{"compound": "Sr2PdIn2Sn4 (101)", "space_group": "I4/mmm", "system": "5.7 Å film", "method": "HSE06 hybrid DFT", "work function [eV]": 3.2}
{"compound": "YSc5P6 (010)", "space_group": "C2/m", "system": "5.6 Å film", "method": "vdW-DF", "theoretical band gap [eV]": 0.0}
{"compound": "MnGe", "space_group": "P6/mmm", "system": "(10-10) surface, 15.9 Å film", "method": "DFT (PBEsol)", "density of states within about 0.2 eV of the Fermi level [states/eV per atom]": 0.546, "spin polarisation near the Fermi level [%]": 2.50, "largest spin moment on one atom [μB]": 2.097}
{"compound": "RhPt3 (110)", "space_group": "P4/mmm", "system": "3.9 Å film", "method": "DFT-LDA", "remark": "doubtful: it includes the strain energy of another functional's geometry", "surface energy [J/m²]": 2.7}
{"compound": "ZrAg2In (110)", "space_group": "P4mm", "system": "4.5 Å film", "method": "DFT-LDA", "work function [eV]": 4.2}
{"compound": "Ca3La5Se8", "space_group": "R-3m", "system": "neutral Se vacancy (next to 3 Ca and 3 La), 32-atom cell", "method": "DFT (PBEsol)", "density of states within about 0.4 eV of the Fermi level [states/eV per atom]": 0.501}
{"compound": "HfSnPtS6", "space_group": "P312", "system": "sheet, 4 layers", "method": "r2SCAN+rVV10+SOC", "cleavage energy [J/m²]": 0.3}
{"compound": "Mg5Zn (10-10)", "space_group": "R32", "system": "7.7 Å film", "method": "HISS", "theoretical band gap [eV]": 0.0}
{"compound": "Pd8Zn2As (001)", "space_group": "Immm", "system": "19.7 Å film", "method": "SG4", "density of states within about 0.2 eV of the Fermi level [states/eV per atom]": 0.478}
{"compound": "TaVIr2Ge2", "space_group": "Pm", "method": "HSE06 hybrid DFT", "lattice constant a [Å]": 8.306, "lattice constant b [Å]": 4.161, "lattice constant c [Å]": 12.46}
{"compound": "Zr2Co2Cu", "space_group": "P4/mbm", "system": "(100) surface, 13.2 Å film", "method": "vdW-DF2", "density of states within about 0.2 eV of the Fermi level [states/eV per atom]": 1.048}
{"compound": "MoRuIrO6 (11-20)", "space_group": "P3m1", "system": "6.9 Å film", "method": "r2SCAN+rVV10", "remark": "doubtful", "density of states within about 0.2 eV of the Fermi level [states/eV per atom]": 0.107, "spin polarisation near the Fermi level [%]": 88.86, "largest spin moment on one atom [μB]": 1.204}